formula & symmetry & case & functional & remark & result \\
\hline
ZrHfO₄ & Pc & defect pair of interstitial hydrogen and hafnium-site tungsten, net spin 2 μB at charge +1 and 1 μB at charge 0, in a metastable form at charge +1 & DD-r²SCAN & a lower electronic state was found; from an extrapolated curve; such values missed their lab check & reorganisation energy λ for q = 0, starting at the q = +1 equilibrium geometry 2.24 eV \\
rutile (TiO₂) & - & titanium-site ruthenium, net spin 1 μB at charge -1 and 0 μB at charge -2 & HISS & depends on the cell's size; such values missed their lab check & reorganisation energy λ for q = -1, starting at the q = -2 equilibrium geometry 0.67 eV; Huang–Rhys factor on the q = -1 potential energy surface, starting from the q = -2 structure 10; effective mode energy in charge state -1, one-dimensional -1/-2 configuration coordinate 57 meV; reorganisation energy λ for q = -2, starting at the q = -1 equilibrium geometry 0.63 eV; Huang–Rhys factor on the q = -2 potential energy surface, starting from the q = -1 structure 9.5; effective mode energy in charge state -2, one-dimensional -1/-2 configuration coordinate 55 meV \\